{"formula": "monoclinic ScSbS3", "sg": "P21/m", "xc": "HSE06+D3", "average volume per atom [Å3/atom]": 22.0}
{"formula": "rhombohedral BaWCu2", "sg": "R-3m", "xc": "r2SCAN meta-GGA", "mass per unit volume [g/cm3]": 7.95, "energy relative to competing phases [meV per atom]": 592, "E_coh [eV atom⁻¹]": 3.88, "DOS at the Fermi level [per eV per atom]": 0.50}
{"formula": "triclinic AuSbO", "sg": "P-1", "xc": "r²SCAN+rVV10", "average volume per atom [Å3/atom]": 18.7}
{"formula": "Cu3V4O12", "sg": "Im-3", "xc": "r2SCAN meta-GGA", "net magnetization [Bohr magnetons per atom]": 0.05}
{"formula": "monoclinic TiWN3", "sg": "C2/c", "xc": "r2SCAN meta-GGA", "formation energy from the elements [eV atom⁻¹]": -0.95}
{"formula": "A-site-ordered perovskite SmCu3Fe4O12", "case": "(1 0 0)-oriented surface", "xc": "r²SCAN+U", "γ_surf [J m-2]": 1.33}
{"formula": "monoclinic BeMnF6", "sg": "Cc", "xc": "r2SCAN meta-GGA", "remark": "the magnetic order is undecided", "energy change from FM to the most stable non-FM ordering [meV per magnetic atom]": 0.0}
{"formula": "tetragonal NiCoSnS4", "sg": "P4122", "xc": "r²SCAN+rVV10", "mass per unit volume [g/cm3]": 4.72, "energy relative to competing phases [meV per atom]": 28, "E_coh [eV atom⁻¹]": 4.19}